{"compound": "SnSb2Te4", "space_group": "R-3m", "system": "Pt_Sn, 1 in every 4 substituted", "method": "rVV10", "remark": "doubtful", "net spin magnetic moment per cell [Bohr magnetons]": 0.388, "maximum atom-resolved spin moment [Bohr magnetons]": 0.104}